Calculated properties

Cs2RbCa2F7 (cesium rubidium calcium fluoride) (I4/mmm)
functional: r2SCAN
mh (∥ ab): 2.8 mₑ

Zn4MnSe5 (zinc manganese selenide) (R3m)
functional: r2SCAN
mh (∥ ab): 2.9 mₑ
hole effective mass along the c axis: 11 mₑ

MoK2Br5Cl (C2)
functional: r²SCAN+U+rVV10
hole effective mass mh* at 2° from [100]: 1.3 mₑ
hole mass along the b-axis: 1.4 mₑ
effective hole mass along a direction tilted 2° from the normal to the a–b plane: 4.6 mₑ

SrRuB2O6 (R-3)
functional: r2SCAN
mh (∥ ab): 5.5 mₑ
hole effective mass along the c axis: 6.0 mₑ

NbO2F (P212121)
functional: r2SCAN
hole effective mass along the a axis: 3.9 mₑ
hole effective mass along the c axis: 5.9 mₑ
hole mass along the b-axis: 16 mₑ

Ag3FeAs2O8 (C2/m)
functional: r²SCAN+U
effective hole mass along a direction tilted 2° from the normal to the a–b plane: 2.2 mₑ
hole mass along the b-axis: 13 mₑ
hole effective mass mh* at 2° from [100]: 16 mₑ

Na2In2Te3Se (C2)
functional: r²SCAN+rVV10
hole effective mass mh* at 6° from [100]: 0.34 mₑ
hole mass along the b-axis: 1.2 mₑ
effective hole mass along a direction tilted 6° from the normal to the a–b plane: 1.3 mₑ

Zr-Ni-Ru-Bi compound Zr2NiRuBi2 (I-42d)
functional: r2SCAN
mh (∥ ab): 0.68 mₑ
hole effective mass along the c axis: 0.59 mₑ

CsRbTe5 (cesium rubidium telluride) (Cm)
functional: r²SCAN+rVV10
hole mass along the b-axis: 0.23 mₑ
effective hole mass along a direction tilted 11° from the normal to the a–b plane: 0.47 mₑ
hole effective mass mh* at 11° from [100]: 0.95 mₑ

C10H12CdN10O4S2 (P21/c)
functional: r²SCAN+rVV10
hole effective mass along the c axis: 4.8 mₑ
hole mass along the b-axis: 27 mₑ

NaRb2OBr (P4/mmm)
functional: r²SCAN+rVV10
mh (∥ ab): 1.1 mₑ

MnIn2F4 (manganese indium fluoride) (I4/mmm)
functional: r²SCAN+U
mh (∥ ab): 12 mₑ
hole effective mass along the c axis: 2.4 mₑ